ScV2Ga4 in I4/mmm, tetragonal
functional: r2SCAN
shear modulus: 83 GPa
Young's modulus: 199 GPa

Ba6Y2Al4O15 in P2/c, monoclinic
functional: r2SCAN
shear modulus: 59 GPa
Young's modulus: 150 GPa
lab value: Ba6Y2Al4O15 (phase not stated): shear modulus = 52.9 GPa (ceramic), Young's modulus = 132.7 GPa (ceramic)